Q: What does HSE06 give for Cs4RbAg3F12 (I4/mmm)?
A: The size of the largest magnetic moment inside any silver atomic sphere is 0.76 Bohr magnetons and the size of the largest magnetic moment inside any fluorine atomic sphere is 0.19 Bohr magnetons.